First-principles data

crystal; space group; method; result
Sr3WN4; Pbca; r2SCAN meta-GGA; "D_calc 5.61 g/cc; ΔE vs. competing phases -81 meV per atom; E_coh per atom 5.24 eV/atom"
YNiBC; P4/nmm; r2SCAN meta-GGA; "D_calc 5.88 g/cc; ΔE vs. competing phases -26 meV per atom; E_coh per atom 6.25 eV/atom; DOS at the Fermi level 0.17 per eV per atom"